DFT (r2SCAN) run on ScZr3Ir2 (#26) finished: free-carrier plasma frequency = 2.79 eV, rms electron group velocity at E_F = 2.75 ×10⁵ m/s, ρ·λ = 19.1 ×10⁻¹⁶ Ω m², plasma frequency along the direction where it is lowest = 2.40 eV, largest principal value of ω_p = 3.27 eV, product of bulk resistivity and mean free path (ρ_0λ) along the optimal axis = 13.5 ×10⁻¹⁶ Ω m²
DFT (r2SCAN) run on La3RhIn5 (#189) finished: free-carrier plasma frequency = 2.39 eV, rms electron group velocity at E_F = 3.60 ×10⁵ m/s, ρ·λ = 33.0 ×10⁻¹⁶ Ω m², plasma frequency along the direction where it is lowest = 1.78 eV, largest principal value of ω_p = 2.65 eV, product of bulk resistivity and mean free path (ρ_0λ) along the optimal axis = 27.1 ×10⁻¹⁶ Ω m²
r2SCAN+rVV10 run on In3Te (#59) finished: free-carrier plasma frequency = 4.59 eV, rms electron group velocity at E_F = 7.78 ×10⁵ m/s, ρ·λ = 19.5 ×10⁻¹⁶ Ω m², plasma frequency along the direction where it is lowest = 3.46 eV, largest principal value of ω_p = 5.74 eV, product of bulk resistivity and mean free path (ρ_0λ) along the optimal axis = 13.1 ×10⁻¹⁶ Ω m²
DFT (r2SCAN) run on LaRh3 (#166) finished: free-carrier plasma frequency = 3.64 eV, rms electron group velocity at E_F = 3.05 ×10⁵ m/s, ρ·λ = 12.2 ×10⁻¹⁶ Ω m², plasma frequency along the direction where it is lowest = 3.17 eV, largest principal value of ω_p = 3.85 eV, product of bulk resistivity and mean free path (ρ_0λ) along the optimal axis = 11.4 ×10⁻¹⁶ Ω m²
DFT (r2SCAN) run on V3CrMn4 (#123) finished: free-carrier plasma frequency = 4.36 eV, rms electron group velocity at E_F = 4.65 ×10⁵ m/s, ρ·λ = 14.2 ×10⁻¹⁶ Ω m², plasma frequency along the direction where it is lowest = 4.25 eV, largest principal value of ω_p = 4.56 eV, product of bulk resistivity and mean free path (ρ_0λ) along the optimal axis = 14.2 ×10⁻¹⁶ Ω m²
DFT (r2SCAN) run on Sr2Ir3Al9 (#15) finished: free-carrier plasma frequency = 3.13 eV, rms electron group velocity at E_F = 4.27 ×10⁵ m/s, ρ·λ = 23.1 ×10⁻¹⁶ Ω m², plasma frequency along the direction where it is lowest = 1.86 eV, largest principal value of ω_p = 3.73 eV, product of bulk resistivity and mean free path (ρ_0λ) along the optimal axis = 17.6 ×10⁻¹⁶ Ω m²
DFT (r2SCAN) run on Li4AgGe (#63) finished: free-carrier plasma frequency = 4.28 eV, rms electron group velocity at E_F = 5.87 ×10⁵ m/s, ρ·λ = 16.8 ×10⁻¹⁶ Ω m², plasma frequency along the direction where it is lowest = 3.22 eV, largest principal value of ω_p = 5.08 eV, product of bulk resistivity and mean free path (ρ_0λ) along the optimal axis = 12.6 ×10⁻¹⁶ Ω m²
DFT (r2SCAN) run on CaPdSi (Pnma) finished: free-carrier plasma frequency = 4.10 eV, rms electron group velocity at E_F = 5.01 ×10⁵ m/s, ρ·λ = 15.9 ×10⁻¹⁶ Ω m², plasma frequency along the direction where it is lowest = 3.53 eV, largest principal value of ω_p = 4.70 eV, product of bulk resistivity and mean free path (ρ_0λ) along the optimal axis = 12.7 ×10⁻¹⁶ Ω m²
DFT (r2SCAN) run on Ni14AlGe (#123) finished: free-carrier plasma frequency = 4.12 eV, rms electron group velocity at E_F = 2.48 ×10⁵ m/s, ρ·λ = 10.2 ×10⁻¹⁶ Ω m², plasma frequency along the direction where it is lowest = 3.71 eV, largest principal value of ω_p = 4.32 eV, product of bulk resistivity and mean free path (ρ_0λ) along the optimal axis = 9.58 ×10⁻¹⁶ Ω m²
r2SCAN+rVV10 run on Ba2PdAl (R3m) finished: free-carrier plasma frequency = 2.85 eV, rms electron group velocity at E_F = 3.97 ×10⁵ m/s, ρ·λ = 27.8 ×10⁻¹⁶ Ω m², plasma frequency along the direction where it is lowest = 1.98 eV, largest principal value of ω_p = 3.19 eV, product of bulk resistivity and mean free path (ρ_0λ) along the optimal axis = 22.7 ×10⁻¹⁶ Ω m²
DFT (r2SCAN) run on CuAu7 (Fm-3m) finished: free-carrier plasma frequency = 8.56 eV, rms electron group velocity at E_F = 13.1 ×10⁵ m/s, ρ·λ = 9.35 ×10⁻¹⁶ Ω m²
DFT (r2SCAN) run on La4Ni3Ir (#25) finished: free-carrier plasma frequency = 4.11 eV, rms electron group velocity at E_F = 4.53 ×10⁵ m/s, ρ·λ = 13.9 ×10⁻¹⁶ Ω m², plasma frequency along the direction where it is lowest = 3.00 eV, largest principal value of ω_p = 4.66 eV, product of bulk resistivity and mean free path (ρ_0λ) along the optimal axis = 11.1 ×10⁻¹⁶ Ω m²